DFT results

We ran r²SCAN on r²SCAN+rVV10 geometries on a surface Y atom (bonded to 6 O, and to O of the adsorbate; 1.5 Å below the adsorbate-free surface's top heavy atom; one of 2 alike) beside reacted HCOOH (split into CHO2 (on Y) and H (on O)) on hydroxylated bixbyite Y2O3(111), with 3.1 bridging OH per nm² (coverage 0.52 per nm²) (remark: other products may be lower) and found that its Bader charge of Y (ground state) is 2.23 e and its Bader charge of Y (with the core hole, counting its charge) is 2.53 e.